Simulation summary

Sr2FeAlO6 [P4/mmm, #123], substitutional zinc on the aluminum site, 1/4 substitution | DFT-HSE06 (remark: doubtful) | density of states N(E) averaged over approximately EF ± 0.4 eV: 0.202 states/eV per atom | spin polarization ratio near the Fermi energy: -61.13 % | net spin magnetization integrated over the cell: 16.82 μB